DFT results

* Ge3 Si5 (space group #156), B_Si (site 3 of 5), 1-in-20 replacement: PBE (remark: doubtful: it includes the strain energy of another functional's geometry) energy of substitution 0.82 eV
* Ge4 Nb1 Si2 Ta2, (001)-oriented slab, film thickness ~13 Å, plane indexed on the ordered lattice, Ti replacing the outermost Ge atoms: PBEsol N(E) within ~0.2 eV of EF 0.950 states/eV per atom
* Sn2GeSeTe2 (space group P3m1), neutral Ge vacancy, 24-atom cell, from the pure elements: PBEsol formation enthalpy 0.35 eV
* S5 Se1 Sn4 Te2 (space group #8): PBE longitudinal wave velocity of the polycrystalline aggregate 3.327 km s⁻¹, shear sound speed (polycrystalline) 1.859 km s⁻¹, Debye temperature from elastic constants 203.9 K
* pyrolusite (MnO2), (100) face, 8.9 Å slab: PBEsol (remark: not the ground state) workfunction 6.89 eV [lab value: MnO2 (β, P42/mnm): work function = 5.38 eV (pyrolytic, n-type, high vacuum after heat treatment)]
* Ba1 Ga4 Sr1 Te8 (space group #5), V_Te^0 (site 2 of 4), 28 atoms per supercell, pure elements as reference: PBEsol formation enthalpy 1.77 eV
* matlockite-type SrFBr, (100) face, 10.5 Å slab: HSE06@PBE conduction band minimum below the vacuum level 1.31 eV
* Al6As5P (space group Cm), (010) surface, 6.0 Å film: HSE06@PBE ionization potential (IP) 5.85 eV
* Cd, (111)-oriented slab, around 13 Å in thickness: PW91 N(E) within ~0.2 eV of EF 0.354 states/eV per atom
* Mo4 S3 Se1 Te4, two-dimensional crystal: PBEsol (remark: doubtful) ionization potential (IP) 5.82 eV
* 4Hc-TaSe2 (space group #186), two-dimensional crystal, 3-layer: PBE+D3(BJ) mean nearest-neighbour distance 2.596 angstrom, vertical distance between the top and bottom atoms 15.86 angstrom, mean layer spacing 6.245 angstrom
* GaAlN2 (space group P3m1), (11-20) surface, 9.5 Å film: PBE conduction band minimum below the vacuum level 3.58 eV
* C1 Ge1 Sn2 (space group #156), (11-20) face, 3.9 Å slab: PBE conduction band minimum below the vacuum level 4.10 eV
* VWSi4 (space group Cmmm), (010) surface, 15.6 Å film: vdW-DF-cx N(E) within ~0.2 eV of EF 0.526 states/eV per atom
* Al6 As3 P2 Sb1 (space group #8): MACE-MPA-0+D3(BJ) (machine-learned potential) volume per atom 22.6 Å^3/atom
* Al1 Ga1 N1 P1 (space group #156), V_P^0, cell size N_atoms = 36: PBE (remark: doubtful) total spin magnetic moment of the cell 0.000 μ_B, max. atomic spin moment ms 0.000 μ_B
* Mg2Pb (space group Fm-3m), Al substituting for Pb, 12.5% Al: LDA N(E) within ~0.4 eV of EF 0.166 states/eV per atom
* 2H-CuAlO2, V_Cu^0, 32 atoms per supercell, pure elements as reference: PBE formation enthalpy 1.14 eV
* Nb3 S5 Te3 W1 (space group #8): PET-OMat-S (machine-learned potential) (remark: doubtful: it includes the strain energy of another functional's geometry) W4S5Te3–Nb4S5Te3 mixing energy (Cm endmembers as reference) -0.486 meV per atom
* As2 Ga3 N1 (space group #156), (11-20) face, 5.6 Å slab: PBEsol+D3(BJ) conduction band minimum below the vacuum level 4.46 eV
* Sc2O3 (space group C2/m), (100) surface, 22.6 Å film: PBEsol conduction band minimum below the vacuum level 2.79 eV
* Nb2 S3 Se1 (space group #156), V_S^0 (site 1 of 3), 24 atoms per supercell, pure elements as reference: PET-OMAD-S (machine-learned potential) (remark: doubtful: it includes the strain energy of another functional's geometry) formation enthalpy 2.75 eV
* B6 Ba3 Ge1 O16 Sn1 (space group #1): PBEsol Ba3B6Ge2O16–Ba3B6Sn2O16 mixing energy (P-1 endmembers as reference) 7.257 meV per atom
* Ga1 Se1, two-dimensional crystal: HSE06 conduction band minimum below the vacuum level 3.21 eV
* Mg3Si2GeP6 (space group P31m): PBE+D3(BJ) calculated electronic band gap 0.00 eV
* AgCl, (001) film, about 11 Å thick, with Na for the outermost Ag: PBE+D3 ionization potential (IP) 4.82 eV
* Cl6 Rb2 Sb1, (111)-oriented slab, thickness ~12 Å, Cs replacing the outermost Rb atoms: r2SCAN+D3(BJ) workfunction 5.08 eV
* WSSe, neutral S-on-Se antisite in a sheet, 36-atom cell, from the pure elements: LDA (remark: doubtful: it includes the strain energy of another functional's geometry) formation enthalpy -0.62 eV
* L12 TaCo3 (space group Pm-3m), Nb substituting for Ta, 1 in 8: PET-OMAD-S (machine-learned potential) energy of substitution 0.31 eV
* Ga3 Ti1 (space group #221), (111) face, 9.1 Å slab: WC workfunction 4.33 eV
* Bi3 Ga1 O6 (space group #146): PBE (remark: doubtful) harmonic mean of the directional hole effective masses 1.130 m_e
* Cl1 P1 Si1 (space group #1), Br_Cl, 1-in-10 replacement: r2SCAN+D4 (remark: doubtful: it includes the strain energy of another functional's geometry) energy of substitution 0.39 eV